the reaction BC* → B* + C* on Ru/Si-terminated CsCl-type RuSi(110) was studied in rev-vdW-DF2, where its transition-state B–C bond length for the bond being broken equals 2.08 angstrom, its TS imaginary mode frequency with a frozen slab (absolute value) equals 128 cm⁻¹, its Q_ads^TS (Bader, net) equals -1.88 e and its zero-point vibrational energy correction to the forward reaction barrier equals -0.04 eV.

B–C bond cleavage (BC* → B* + C*) on the (0001) face of Ru was studied in rev-vdW-DF2, where its transition-state B–C bond length for the bond being broken equals 2.13 angstrom, its TS imaginary mode frequency with a frozen slab (absolute value) equals 338 cm⁻¹, its Q_ads^TS (Bader, net) equals -0.45 e and its zero-point vibrational energy correction to the forward reaction barrier equals -0.04 eV.